Task: estimate the r²SCAN+rVV10 result for BaTeF6 (R-3).
Answer: calculated energy band gap 4.08 eV

Q: What does r²SCAN give for YAs (P-6m2)?
A: The calculated energy band gap is 0.00 eV.

Task: estimate the r²SCAN result for LuScAl6 (Fm-3m).
Answer: calculated energy band gap 0.00 eV

Q: What does r²SCAN+U give for tetragonal TaV₃O₄(PO₄)₄ (#75)?
A: The calculated energy band gap is 2.22 eV.

Task: estimate the HSE result for InGa2N3 (Cmc21).
Answer: calculated energy band gap 2.15 eV

Q: What does HSE give for monoclinic CsTlBa₂V₂O₈ (#4)?
A: The calculated energy band gap is 5.01 eV.

Q: What does r²SCAN+rVV10 give for trigonal CdIn₂Cl₆ (#149)?
A: The calculated energy band gap is 2.54 eV.

Q: What does r²SCAN give for orthorhombic HfZrAl₅Si (#51)?
A: The calculated energy band gap is 0.00 eV.

Task: estimate the an optimally tuned hybrid with spin-orbit coupling result for ferroelectric LiNbO3 (R3c).
Answer: calculated energy band gap 5.45 eV
As measured, it has an optical gap of 3.9 eV (single crystal).

Task: estimate the r²SCAN result for cubic Ni₇Pt (#225).
Answer: calculated energy band gap 0.00 eV

Q: What does DD-r²SCANH with spin-orbit coupling give for tetragonal Cd₂(BF₄)As (#122)?
A: The calculated energy band gap is 3.98 eV.

Task: estimate the HSE result for orthorhombic Mg₃Ga₂Sb₂TeSe₂ (#44).
Answer: calculated energy band gap 1.68 eV

Q: What does HSE give for hexagonal Al₂WSiON₄ (#186)?
A: The calculated energy band gap is 1.87 eV.

Task: estimate the HSE result for orthorhombic TeO₂ (#43).
Answer: calculated energy band gap 4.66 eV
As measured, TeO2 (α, P41212) has an optical gap of 3.75 eV.

Task: estimate the HSE result for trigonal Sr₂CaOs₉Pt₃Sb₃₆ (#147).
Answer: calculated energy band gap 0.50 eV

Task: estimate the optB86b-vdW result for 1T-TaS₂.
Answer: calculated energy band gap 0.00 eV